Calculations on benzene adsorbed on bare α-Al2O3(0001) (0.73 intact molecules per nm²) with HSE06-D3//r²SCAN+rVV10 yield an adsorption energy, negative when adsorption is favourable of -1.15 eV.
With r²SCAN+rVV10, we obtain for PH₃ adsorbed on Ru(0001) bearing a monolayer H overlayer in fcc hollows (0.99 intact molecules per nm²) (remark: not checked against measurements) an adsorption energy, negative when adsorption is favourable of -0.64 eV.
Calculations on RuCp2 adsorbed on β-Si3N4(0001) with 6.0 F and 6.0 NH per nm² (0.67 intact molecules per nm²) with CCSD(T)-corrected RPA+rSE//r²SCAN+rVV10 (remark: not checked against measurements; the cluster correction is less sure than usual) yield an adsorption energy, negative when adsorption is favourable of -0.43 eV.
Calculations on dicobalt hexacarbonyl tert-butylacetylene adsorbed on Mo(110), with half a layer of O in threefold hollows (2×1) (0.55 intact molecules per nm²) with r²SCAN+rVV10 (remark: not checked against measurements; at best metastable, as a reacted form is lower in r2SCAN+rVV10) yield an adsorption energy, negative when adsorption is favourable of -1.69 eV.
With HSE06-D3//r²SCAN+rVV10, we obtain for EtCOOH adsorbed on bare Cu2O(111) (0.81 intact molecules per nm²) an adsorption energy, negative when adsorption is favourable of -1.75 eV.
With r²SCAN+rVV10//rev-vdW-DF2, we obtain for SiHCl₃ adsorbed on the silicon-terminated (112) face of tetragonal MoSi₂ already covered with 12.1 oxygen atoms per square nanometer (1.24 nm² of surface per periodic cell) (remark: the same calculation in rev-vdW-DF2 missed its lab check on clean surfaces; the surface itself rearranges; the layer has a lower arrangement that the search missed; may include a further rebuilding of the surface) a surface binding energy of the adsorbate, Eb (negative if bound) of -0.56 eV.
Calculations on HF on dried a-SiO₂, free OH density 1.4 × 10¹⁴ cm⁻², with strained, exposed Si (0.69 intact molecules per nm²) with rev-vdW-DF2//r²SCAN+rVV10 (remark: the same calculation in r2SCAN+rVV10 missed its lab check; one small patch, and a learned potential made the glass; the surface is metastable, as it has a lower form) yield an adsorption energy, negative when adsorption is favourable of -0.67 eV.
Calculations on SiH₂Cl₂/hydroxylated m-ZrO₂(1̄11), bridging OH density 4.5 nm⁻² (0.75 intact molecules per nm²) with HSE06-D3//r²SCAN+rVV10 (remark: not checked against measurements; at best metastable, as a reacted form is lower in r2SCAN+rVV10; a bond of the surface opens) yield an adsorption energy, negative when adsorption is favourable of -2.18 eV.
Calculations on BH3 adsorbed on Ir(111) with rev-vdW-DF2 (remark: this method missed its lab check) yield a surface binding energy of the adsorbate, Eb (negative if bound) of -2.78 eV.
Calculations on AlMe2(OiPr) adsorbed on bare monoclinic HfO2(-111) (coverage 0.76 per nm², intact) with rev-vdW-DF2//r²SCAN+rVV10 (remark: not checked against measurements; counts from the monomer, though the vapour can be largely dimers) yield an adsorption energy, negative when adsorption is favourable of -2.98 eV.
With RPBE-D3//r²SCAN+rVV10, we obtain for SiH₄ adsorbed on Si(111) with monolayer OH termination of the top Si atoms (0.87 intact molecules per nm²) (remark: not checked against measurements; an idealized termination) an adsorption energy, negative when adsorption is favourable of -0.19 eV.
Calculations on Me2S2 adsorbed on bare Cu(111) (coverage 1.14 per nm², intact) with vdW-DF2 (remark: the same calculation in r2SCAN+rVV10 missed its lab check; at best metastable, as a reacted form is lower in r2SCAN+rVV10) yield an adsorption energy, negative when adsorption is favourable of -0.56 eV.